DFT results

Within r2SCAN+U, MgV4O10 (P-1) (remark: the magnetic order is undecided) is found to have a magnetization M of 0.13 Bohr magnetons per atom.
a (0001)-oriented DyHfB4 surface (P6/mmm, no. 191) was studied in DFT (r2SCAN), where its work function equals 3.08 eV.
Within DFT (r2SCAN), a (131)-oriented Y2InSn3 surface (Cmmm, no. 65) is found to have a specific surface energy of 0.75 J/m².
Within r2SCAN+D4, a (0001)-oriented Sb10Se3 surface (R-3m, no. 166) is found to have a specific surface energy of 0.19 J/m².
Within optB86b-vdW, MgAl2Ge2 (P-3m1, no. 164) is found to have a magnetization M of 0.00 Bohr magnetons per atom.
Re7Ni9 (I4/mmm) was studied in DFT (r2SCAN), where its density equals 15.43 g/cm3, its formation energy ΔEcp relative to the most competing phases equals 167 meV per atom, its cohesive energy Ec equals 5.82 eV per atom and its density of states at the Fermi level equals 0.96 per eV per atom.
Within r2SCAN+U with the gap of HSE06, with independent particles, triclinic bismuth nickel oxide is found to have an imaginary refractive index k of the film at 365 nm of 0.63 and a film refractive index at 365 nm of 2.37.
Within DFT (r2SCAN), VCu (P21/m, no. 11) is found to have a highest magnetic moment on any atom of 1.36 μ_B, a spontaneous magnetization of 0.00 T, an absolute DOS spin polarization at EF of 0.00 % and a ferromagnetic stabilization energy relative to the lowest competing magnetic order of -78 meV per magnetic atom.
Li2ZnSiTe4 (I-42m, no. 121) was studied in DFT (r2SCAN), where its ΔEf equals -0.61 eV per atom.
Y3AuO (Cmcm) was studied in r2SCAN+rVV10, where its cell volume per atom equals 21.0 Å³/atom.
tetradymite-type Sb2Te2Se (R-3m, no. 166) (temperature: 300) was studied in HSE06+D3, where its phonon thermal conductivity along c at 300 K from Boltzmann transport calculations with the HSE06 hybrid functional equals 0.70 W/m-K.
Within DD-RSH-CAM with spin-orbit coupling, zinc-blende BePo (F-43m) is found to have a computed DD-RSH-CAM Eg(min. direct) − Eg(fundamental) of 0.32 eV.
Within hybrid DFT (HSE06), zinc-blende aluminum monophosphide (F-43m, no. 216) is found to have a magnetization M of 0.00 Bohr magnetons per atom.
Within G0W0 from r2SCAN (with r2SCAN's spin-orbit coupling added), TaVO5 (Pnma, no. 62) is found to have a minimum vertical band gap from one-shot GW with spin-orbit coupling of 4.00 eV and a computed minimum direct gap minus fundamental gap from G0W0 with spin-orbit coupling of 0.03 eV.
Within DFT (r2SCAN), a (110)-oriented K3Y(BO3)2 surface (Pnnm, no. 58) is found to have a specific surface energy of 0.68 J/m².
SrMo5O8 (P21/c, no. 14) was studied in hybrid DFT (HSE06), where its high-frequency dielectric constant ε∞ equals 10.20, its lowest zone-centre optical mode frequency equals 86 cm^-1 and its highest zone-centre vibrational frequency including the LO shift equals 768 cm^-1.
B2 NiGa (Pm-3m, no. 221) was studied in DFT (r2SCAN), where its density equals 8.95 g/cm3, its formation energy ΔEcp relative to the most competing phases equals 41 meV per atom, its cohesive energy Ec equals 4.11 eV per atom and its density of states at the Fermi level equals 0.40 per eV per atom.
Sc3Ni2 (I4/mmm, no. 139) was studied in DFT (r2SCAN), where its room-temperature resistivity equals 24.7 micro-ohm cm.
YbZnIn (P63/mmc, no. 194) was studied in DFT (r2SCAN), where its bulk elastic modulus equals 54 GPa.
gahnite (zinc aluminate) was studied in DFT (r2SCAN), where its density equals 4.62 g/cm3, its formation energy ΔEcp relative to the most competing phases equals -66 meV per atom and its cohesive energy Ec equals 5.75 eV per atom. When it is measured, the density is 4.62 g/cm³ (gahnite, 298 K, specific gravity).
discandium trisulfide (Fddd, no. 70) was studied in hybrid DFT (HSE06), where its phonon thermal conductivity along a at 300 K from the BTE with HSE06 force constants equals 5.35 W/m-K, its lattice thermal conductivity κb at 300 K from HSE06 BTE calculations equals 5.13 W/m-K, its phonon thermal conductivity along c at 300 K from Boltzmann transport calculations with the HSE06 hybrid functional equals 4.99 W/m-K, its thermal-conductivity-weighted median phonon mean free path at 300 K from HSE06 BTE calculations equals 55.8 nm, its mean lattice contribution to the thermal conductivity at 300 K with all elements monoisotopic (Boltzmann equation, HSE06) equals 5.17 W/m-K and its Γ_4ph/Γ_total of heat-carrying modes (300 K, BTE, HSE06) equals 3.7 %.
PbCuAsO4 (P-1, no. 2) was studied in r2SCANh, where its static dielectric constant ε0 equals 12.2.
ZnGaAsS (R3m, no. 160) was studied in DFT (r2SCAN), where its shear modulus equals 42 GPa and its Young's modulus (Y) equals 106 GPa.
Within DFT (r2SCAN), a (130)-oriented SrY2F8 surface (C2/m, no. 12) is found to have a specific surface energy of 0.64 J/m².